| Formula | Case | Functional | Remark | Nearest surface Mo distance from adsorbate O [Å] |
|---|---|---|---|---|
| atomic O adsorbed on Mo(321) precovered with 7.8 O per nm² | 1.67 nm² cell | rev-vdW-DF2 | the layer rearranges into a higher form than its reference, and a lower one may exist | 1.97 |